PBE0-D3(BJ)//ωB97X-D3(BJ) run on gas-phase reaction MoOCl4 + SiH3OH → Mo(OSiH3)(OH)Cl4, second reactant: a molecular model of a lone silanol, in its smallest model; surface modeled: silica (remark: not checked against measurements) finished: 298 K reaction enthalpy = 23.1 kJ/mol
r2SCAN+rVV10//rev-vdW-DF2 run on SiHOCH(CH₃)₂_ad → SiOCH(CH₃)₂_ad + H_ad on TiSi₂(021) (C49 phase, Si termination, axes b > c > a) (remark: not checked against measurements; the surface itself rearranges) finished: surface reaction energy ΔE, each adsorbate in its own cell = -0.72 eV